Simulation summary

At the rev-vdW-DF2 level, GaIn2N2As (space group #156) shows a formation energy from the elements of -0.1 eV atom⁻¹.

At the SevenNet-l3i5 (machine-learned potential) level, SnNi2O4 (space group #227) (remark: not the ground state) shows a volume per atom of 11 A^3/atom.

According to MS2, WHfO4 (space group #65) has a mean density of states in a window of roughly ±0.2 eV centred on E_F of 0.754 states/eV per atom.

According to PBEsol, Li5NaTePo2 (space group #44) has a bulk modulus K of 23 GPa.